First-principles data

r²SCAN gives an H on metal at an O vacancy holding one H (charge +1) in a-InGaZnO$_{4}$ cooled at a rate of 270 × 10¹² K/s (remark: such values missed their lab check, which had only other elements; a learned potential made the glass; some sites include a lasting rearrangement of the glass) an average absolute value of C_Q(²H) across 24 sites of 0.061 MHz, a minimum magnitude of the ²H quadrupolar coupling constant C_Q over 24 sites of 0.030 MHz, a largest absolute ²H quadrupole coupling constant C_Q among 24 sites of 0.089 MHz, a 1σ spread in the magnitude of C_Q(²H) across 24 sites of 0.015 MHz, a size of the quadrupole coupling C_Q of ²H (mean over the 4 sites where it's bonded to 1 Ga) of 0.076 MHz and a size of the quadrupole coupling C_Q of ²H (mean over the 4 sites where it's bonded to 1 Ga and 1 Zn) of 0.069 MHz.